Crystal & System & Method & Remark & Transition level above valence band of InP (+1/0) [eV] \\
\hline
a P vacancy near the interface of Al2O3 on In-terminated InP(001) & 2.0 Å into the InP from interface 1, the upper cation-terminated (001) face of InP against Al2O3, at a site bonded to 4 In & HISS & one site in one model; includes a wider rearrangement of the stack; a charge may be bound only by the small cell; the same calculation in HSE06 missed its lab check & 1.42 \\